First-principles data

Crystal	Space group	Case	Functional	Calculated bandgap [eV]
Nb₄CN₃	#65	strained +2.25% in shear between [001] and [010]	DFT-r2SCAN	0.00